Calculated properties

At the r2SCAN+rVV10 level, a surface Ge atom (bonded to 3 Ge, and to Al of the adsorbate; 0.3 Å below the adsorbate-free surface's top heavy atom; one of 2 alike) beside the adsorbed product of the step AlCl3 → AlCl2* + Cl* on Ge(100)-p(2×2) (clean, buckled dimers) (coverage = 0.78/nm2) (remark: the product may have lower forms) shows a shortest bond length Ge-Ge of 2.47 Å, a longest bond length Ge-Ge of 2.52 Å and a bond length Ge-Al (to the adsorbate) of 2.57 Å.

According to r2SCAN+rVV10, a Mo vacancy (V_Mo) close to the interface between amorphous SiO2 and the underlying monolayer MoS2 (3.1 Å into the monolayer MoS2 from interface 2, at a site bonded to 6 S, Fermi level at the VBM of monolayer MoS2, against bcc Mo) (remark: one site in one model; includes a wider rearrangement of the stack; not converged with the cell's size; not checked against measurements) has a formation energy (charge +1) of 7.48 eV.

According to rev-vdW-DF2, (CH3)3CNH2/Rh(111) with 1.9 acac nm⁻² preadsorbed (1.57 nm² cell, acac: acetylacetonate) has a net Bader charge on the adsorbate of 0.24 e, a work function change on adsorption of -0.29 eV and a highest harmonic wavenumber of the adsorbate of 3316 cm-1.

At the r2SCAN+rVV10 level, ZrO2:Sc (Pca2₁, 12.5% cation-site substitution, 3.12% of O sites vacant for charge balance) ((001) film, +2% epitaxial strain, one Zr28Sc4O62 SQS supercell) (remark: not checked against measurements; the polar phase is strongly distorted) shows a mean static permittivity (at fixed strain) of 30.1, a static permittivity normal to the film (at fixed strain) of 37.8, a mean optical permittivity of 4.93, a static permittivity along the long axis a (at fixed strain) of 22.0, a static permittivity along b (at fixed strain) of 30.5 and a static permittivity along the polar axis c (at fixed strain) of 37.8.

According to PW6B95-D3(BJ)//ωB97X-D3(BJ), the gas-phase formation of Re(SiH3)Cl4 and HCl from ReCl5 and SiH4 by silylation (remark: not checked against measurements; strong spin-orbit coupling is left out) has a reaction enthalpy at 298 K of 26.8 kJ/mol.

At the r2SCAN+rVV10 level, perovskite SrZrO3 with 1 Mg for Zr and 1 O vacancy in 8 formula units (lowest arrangement found, stress-free, space group P1) (remark: not checked against measurements) shows a mean bond length of Sr of 2.670 Å, a shortest bond of Sr of 2.488 Å, an effective coordination number of Sr of 7.5, a largest displacement of Sr from its ideal site of 0.22 Å, a mean bond length of Zr of 2.085 Å and a shortest bond of Zr of 1.899 Å.

At the RPBE//r2SCAN+rVV10 level, the etch step (*O)3SiF + H(g) → (*O)2SiF• + *OH (H• breaking the Si-O back bond, from the O side) on α-cristobalite SiO2(101) surface with a coverage of 4.9 F/nm² (supercell cross-section 1.63 nm²) (remark: r2SCAN+rVV10 missed its lab check on barriers; a lower path may exist; semilocal DFT tends to lower or remove radicals' barriers) shows an activation barrier (from the adsorbed state) of 1.49 eV, a transition-state energy (relative to the separated reactants) of 1.57 eV, a reverse barrier of 0.62 eV and an overall barrier (largest rise from any state to a later one) of 1.57 eV.

At the rev-vdW-DF2 on r2SCAN+rVV10 geometries level, the reaction B-N + HCl → B-Cl + H-N of one molecule with one B-N bond in amorphous sp²-bonded BN (lowest found in a search over such bonds) (remark: barely checked against measurements; the glass is a bond-switching model; probably about 0.2 eV too low, to judge by coupled cluster on molecules; the molecule may have easier ways to react) shows a transition-state energy (relative to the free gas and the empty glass) of -0.49 eV.

According to a mean-field microkinetic model on rev-vdW-DF2 (worse than guessing on published processes), thermal MoBr4/NH3 ALD of Mo2N on β-Mo2N(001) with Mo/N termination (doses: 10 Pa for 2 s then 100 Pa for 10 s, with 5 s purges) (remark: this model missed its lab check; the model lacks some of a nitride's states, so a lack of growth may be false; growth from the precursor alone may be false; saturation is unsure, as dense layers rebuild the surface; by-products leave only because the model's crowding weakens their binding; unlimited, CVD-like growth from an endless supply of gas, off the film's composition) has a net Mo growth per cycle (400 °C) of 0.37 atoms/nm² and a net N growth per cycle (400 °C) of 0.37 atoms/nm².

According to HSE06, a •N≡Si2Ga dangling bond with an added H, near the interface of Si3N4 on polar-face GaN (depth 1.3 Å in a-Si3N4 from interface 1 with the Ga face (0001) of GaN) (remark: one site in one model; a lower structure may be missing; a form with H as a separate proton is probably lower; not checked against measurements) has a binding energy (positive if bound) relative to a free H atom (Fermi level at the VBM of GaN) of 3.51 eV.

According to rev-vdW-DF2//r2SCAN+rVV10, the reaction N(g) → N(surface) on N-covered Ag(111) at a coverage of 13.9 N atoms/nm², starting from the clean surface (0.86 nm^2 surface supercell) (remark: r2SCAN+rVV10 missed its lab check; a rebuilt layer, which a real surface needn't reach; the slab may be too thin) has a mean reaction energy (from zero up to this coverage) of -2.51 eV.

According to DD-PBE0 on HSE06 geometries, Y at the Al position in wurtzite aluminium nitride (charge +1, spin 1/2, about Cs symmetry, nucleus: N with 3 Al at 1.85 to 1.88 Å and 1 Y at 2.14 Å, 3.68 Å from the atom with the most spin, mean of 2 alike) has an isotropic ¹⁴N hyperfine coupling a of 0.54 MHz, an axial ¹⁴N hyperfine coupling b (A∥ = a + 2b) of 1.25 MHz, a quadrupole coupling eQVzz/h of ¹⁴N of -1.01 MHz and a net spin on the atom (in its Voronoi cell) of 0.024 electrons.